[RPBE against the same mixture] Mg₃CdS₄ (Pmn2₁, orthorhombic), compare: mixture: RPBE energy relative to the mixture of competing phases = -22 meV/atom
[RPBE against the same mixture] RhIr3S6 (R3), compare: mixture: RPBE energy relative to the mixture of competing phases = -12 meV/atom